Simulation summary

- SrCrU2N5 (space group No. 71): r2SCAN energy above the convex hull 28 meV per atom, energy of cohesion 5.86 eV/atom, density ρ 9.42 g cm⁻³, DFT+SOC formation energy -1.429 eV/atom
- RbCoRhS3 (space group No. 11): r2SCAN energy above the convex hull 12 meV per atom, energy of cohesion 4.08 eV/atom, density ρ 4.43 g cm⁻³